[PBEsol on HSE06 geometries] HfO2 (Pca21), C on O's site next to La on Hf's site, charge 0, spin 1/2, on the O site with 4 Hf at a mean 2.18 Å, about C1 symmetry, nucleus: La with 7 O at 2.28 to 2.77 Å and 1 C at 2.58 Å, part of the defect, 2.58 Å from the atom with the most spin (remark: the electron may be partly the host's own; the isotropic part lacks core polarization): A_iso(¹³⁹La) = -12.7 MHz, ¹³⁹La dipolar hyperfine term A_dip (A∥ = A_iso + 2A_dip) = 7.63 MHz
[PBEsol on HSE06 geometries] hexagonal La2O3, Cu substituting for La, charge +1, spin 1/2, about C1 symmetry, nucleus: La with 7 O at 2.26 to 2.80 Å, 2.75 Å from the atom with the most spin (remark: a lower, rearranged state exists; the isotropic part lacks core polarization): A_iso(¹³⁹La) = -13.1 MHz, ¹³⁹La dipolar hyperfine term A_dip (A∥ = A_iso + 2A_dip) = -1.18 MHz